Calculated properties

At the r²SCAN level, Mn substituting for Mg in periclase (MgO) (most favourable atomic arrangement for each defect charge) (remark: the supercell may bias an open shell's anisotropy; not checked against measurements) shows an isotropic principal value of the elastic dipole (positive if it expands the crystal) (charge +2, Fermi level at the valence band top) of 0.7 eV.
At the r²SCAN level, a substitutional Mn atom in cubic diamond (C) (most favourable atomic arrangement for each defect charge) shows an isotropic principal value of the elastic dipole (positive if it expands the crystal) (charge +1, Fermi level at the valence band top) of 25.7 eV.